KNa3Zn2Ge2 in Pm by r2SCAN -> Drude plasma energy ħΩ_p 0.20 eV, root mean square (RMS) electron velocity on the Fermi surface 1.70 ×10⁵ m/s, minimum plasma frequency 0.12 eV, highest plasma frequency ω_p in any direction 0.25 eV
V2Pd6Zn in Fmmm by r2SCAN -> Drude plasma energy ħΩ_p 2.50 eV, root mean square (RMS) electron velocity on the Fermi surface 2.25 ×10⁵ m/s, interconnect figure of merit ρλ 19.9 ×10⁻¹⁶ Ω m², minimum plasma frequency 2.43 eV, highest plasma frequency ω_p in any direction 2.61 eV, resistivity–mean free path product along the best axis 19.8 ×10⁻¹⁶ Ω m²
Fe2CoZnC in C2/m by r2SCAN -> Drude plasma energy ħΩ_p 1.50 eV, root mean square (RMS) electron velocity on the Fermi surface 1.72 ×10⁵ m/s, interconnect figure of merit ρλ 41.4 ×10⁻¹⁶ Ω m², minimum plasma frequency 1.28 eV, highest plasma frequency ω_p in any direction 1.75 eV, resistivity–mean free path product along the best axis 31.1 ×10⁻¹⁶ Ω m²
Y₃Co₄Si₄ in Immm by r2SCAN -> Drude plasma energy ħΩ_p 2.97 eV, root mean square (RMS) electron velocity on the Fermi surface 3.32 ×10⁵ m/s, interconnect figure of merit ρλ 19.6 ×10⁻¹⁶ Ω m², minimum plasma frequency 2.08 eV, highest plasma frequency ω_p in any direction 3.59 eV, resistivity–mean free path product along the best axis 13.1 ×10⁻¹⁶ Ω m²